Simulation summary

crystal	space group	case	theory	remark	ρ₀λ product along a (constant mean free path approximation) [×10⁻¹⁶ Ω m²]	ρλ along the b axis at constant λ [×10⁻¹⁶ Ω m²]	(ρ₀λ)_c, constant mean free path [×10⁻¹⁶ Ω m²]	constant-mean-free-path ρλ (harmonic mean over the three principal axes) [×10⁻¹⁶ Ω m²]
intermetallic Sr2Bi3	Pnna, No. 52	r2SCAN-relaxed structure, c < b < a	DFT (r2SCAN)	without dispersion, so weakly bound layers or chains may lie too far apart	144	29.5	32.1	41.7